First-principles data

Hf4C2N (space group No. 12), (201)-oriented surface by r2SCAN → surface energy γ 2.34 J/m²